Computed values

alpha-sodium tetrathioantimonate by r²SCAN with independent particles and HSE06's gap, where absorption reaches 1 per μm (remark: 0.39 eV above the gap) → absorption onset (α = 1 μm⁻¹) 3.51 eV
orthorhombic Li1 Mo1 O6 Sb1 (Pbcn) by r²SCAN with independent particles and HSE06's gap, where absorption reaches 1 per μm (remark: by direct transitions alone, 0.23 eV above the indirect gap) → absorption onset (α = 1 μm⁻¹) 3.18 eV